Calculated properties

[LAK on r2SCAN geometries] amorphous InGaZnO4, O atom (neighbours Ga at 1.85 Å (which has 3 O), Zn at 1.92 Å (5 O), In at 2.14 Å (5 O), Zn at 2.16 Å (4 O); 2.58 Å from the defect) at an O vacancy (charge +1; the missing O was bonded to 1 In, 1 Ga and 2 Zn; nearest metals Ga at 1.8 Å, Zn at 2.1 Å, Zn at 2.1 Å, In at 2.7 Å and In at 3.2 Å) (remark: not checked against measurements; a learned potential made the glass; this form is never the stable one in HSE06): ¹⁷O isotropic hyperfine coupling constant = -46.0 MHz, smallest-magnitude principal value of the ¹⁷O hyperfine tensor = -36.9 MHz, principal ¹⁷O hyperfine coupling constant of intermediate magnitude = -37.4 MHz, principal value of A(¹⁷O) with the largest magnitude = -63.7 MHz